| Formula | Space group | System | Functional | Mean density of states in a window of roughly ±0.2 eV centred on EF [states/eV per atom] | Mean Fermi speed [10⁵ m/s] | Strain energy Es [meV atom⁻¹] | avg. in-plane stress (+ = tension) [GPa] |
|---|---|---|---|---|---|---|---|
| NiSi₂ | Fm3̄m, no. 225 | (001) in-plane biaxial strain of +1.5% | r2SCAN | 0.273 | 6.735 | 1.933 | 2.193 |